formula  symmetry  functional  bulk modulus [GPa]
Na2IrTaO6  P21/c  DFT-r2SCAN  147
Be2ClF7  Cc  r2SCAN+rVV10  20
MgAl2GeAs4  Pmn21  DFT-r2SCAN  67
orthorhombic LiTiVN3  Imm2  DFT-PBEsol  239
rhombohedral Bi9Sb4As3  R-3m  r2SCAN+rVV10  62
monoclinic indium monosulfide  C2/m  DFT-r2SCAN  19
cubic Sn3S4  Pm-3m  DFT-r2SCAN  67
tetragonal KSrBi2O6  I-42m  DFT-r2SCAN  118
Co3RuB5  Cmcm  DFT-r2SCAN  313
tetragonal CsCuSiS4  I4/mcm  DFT-r2SCAN  14
ScHf3N4  P4/nmm  DFT (LDA)  284
orthorhombic Ba3Zn2Ga4  Cmmm  DFT-r2SCAN  38
triclinic TeSe5  P1  r2SCAN+rVV10  16
tetragonal ZnBe2Te3  I-4m2  r2SCAN+rVV10  58
In4Sb3As  P-43m  r2SCAN+rVV10  49
trigonal AgAsTeO6  P-31c  DFT-r2SCAN  92